Q: What does r2SCAN+D3(BJ) give for hexagonal S2 Te2 W1 Zr1 [P-6m2]?
A: The density of states within about 0.2 eV of the Fermi level is 0.458 states/eV per atom.